BEEF-vdW gives Sr2PtAl in R3m a D(E) averaged from about 0.2 eV below to about 0.2 eV above E$_F$ of 0.851 states/eV per atom and a Fermi-surface average of v$_F$ of 4.077 10⁵ m/s.
r²SCAN predicts that Zn3TiRh4 in P4/mmm (on the lattice of Al3TiRh4) has a D(E) averaged from about 0.2 eV below to about 0.2 eV above E$_F$ of 0.347 states/eV per atom.
rVV10 gives AtO$_2$Sb in Cmcm, No. 63 (remark: doubtful) a D(E) averaged from about 0.2 eV below to about 0.2 eV above E$_F$ of 0.513 states/eV per atom.
MS-PBEl gives TaV$_4$ in R-3m, No. 166 a D(E) averaged from about 0.2 eV below to about 0.2 eV above E$_F$ of 1.656 states/eV per atom.
HSE06 predicts that Co$_2$Ge$_2$LaZr in P-3m1, No. 164 has a D(E) averaged from about 0.2 eV below to about 0.2 eV above E$_F$ of 0.412 states/eV per atom.
r²SCAN predicts that AgPtW$_6$ in Pm-3, No. 200 (using the Nb$_6$PtAg cell parameters) has a D(E) averaged from about 0.2 eV below to about 0.2 eV above E$_F$ of 0.950 states/eV per atom.
SG4 gives aluminium diboride in P6/mmm, No. 191 (uniaxial strain ∥ [11-20]: +2.4%, transverse dimensions constant) a D(E) averaged from about 0.2 eV below to about 0.2 eV above E$_F$ of 0.124 states/eV per atom, an E$_{strained}$ − E$_{unstrained}$ of 8.453 meV per atom and a stress along the uniaxial loading direction (positive for tension) of 12.97 GPa.
HISS predicts that CaGa$_2$MgPd$_2$ in P-3m1, No. 164 has a D(E) averaged from about 0.2 eV below to about 0.2 eV above E$_F$ of 0.301 states/eV per atom.
SCAN gives TiCuAl in Immm a D(E) averaged from about 0.2 eV below to about 0.2 eV above E$_F$ of 0.883 states/eV per atom.
mBEEF gives B2 MnPd in Pm-3m, No. 221 (biaxially strained by -1% in the (110) plane) (remark: not the ground state) a D(E) averaged from about 0.2 eV below to about 0.2 eV above E$_F$ of 0.507 states/eV per atom, a spin polarisation of the electronic states near the Fermi level of -39.85 % and a largest single-site spin moment (m$_{max}$) of 4.218 μB. Experimentally, unstrained MnPd (CuAuI type, P4/mmm) has an ordered moment of 4.4 μB (for Mn, 298 K, neutron diffraction).
LDA gives Hf2AsP in R3m a D(E) averaged from about 0.2 eV below to about 0.2 eV above E$_F$ of 0.144 states/eV per atom.
r²SCAN gives BaSrZn2SiGa in P3m1 (on the lattice of BaSrZn2SiSn) a D(E) averaged from about 0.2 eV below to about 0.2 eV above E$_F$ of 0.628 states/eV per atom, a (ρλ)_avg over directions of 24.32 10⁻¹⁶ Ω m² and a bulk resistivity × MFP, basal plane of 18.82 10⁻¹⁶ Ω m².
HSEsol+SOC gives LaTiNi2Ge2 in P-3m1 a D(E) averaged from about 0.2 eV below to about 0.2 eV above E$_F$ of 0.406 states/eV per atom.
r²SCAN gives C$_2$NbTi in R3m, No. 160 (using the TiCrC$_2$ cell parameters) a D(E) averaged from about 0.2 eV below to about 0.2 eV above E$_F$ of 0.371 states/eV per atom and a Fermi-surface average of v$_F$ of 3.863 10⁵ m/s.
rVV10 predicts that HfNb$_2$Te$_6$ in P-31m, No. 162 has a D(E) averaged from about 0.2 eV below to about 0.2 eV above E$_F$ of 0.683 states/eV per atom.
SCAN+rVV10 gives D022 Pt$_3$V in I4/mmm, No. 139 a D(E) averaged from about 0.2 eV below to about 0.2 eV above E$_F$ of 0.759 states/eV per atom, a Fermi-surface average of v$_F$ of 4.005 10⁵ m/s, a spin polarisation of the electronic states near the Fermi level of 31.69 % and a largest single-site spin moment (m$_{max}$) of 1.105 μB. As measured, Pt3V (phase not stated) has an ordered moment of 1 μB (for V, 1.7 K, atomically ordered).